Calculated properties

Calculations on TiZrHf2O8 in C222, no. 21 (biaxially strained by +0.5% in the (001) plane) with DFT-PBE (remark: doubtful) yield a hole effective mass (harmonic mean over directions) of 3.072 mₑ.
With DFT-PBE, we obtain for TiBaTe3 in P6_3/mmc, no. 194 (biaxially strained by -1% in the (0001) plane) a mean density of states in a window of roughly ±0.2 eV centred on E_F of 0.465 states/eV per atom, an E_strained − E_unstrained of 1.445 meV per atom and a mean in-plane normal stress in the tension-positive convention of -0.701 GPa.
Calculations on Fe6LiGe4 in R-3m, no. 166 (biaxially strained by +1.5% in the (0001) plane) with DFT-PBEsol (remark: doubtful: the average over energy may be far from the value at the Fermi level itself, and can even change the other way) yield a mean density of states in a window of roughly ±0.4 eV centred on E_F of 0.780 states/eV per atom and a spin polarization near the Fermi level of -44.93 %.
Calculations on Ge2SbGaTe5 in P3m1, no. 156 (P3m1-type order, 40% pairs of dissimilar atoms) with DFT (LDA) yield a mean density of states in a window of roughly ±0.4 eV centred on E_F of 0.388 states/eV per atom.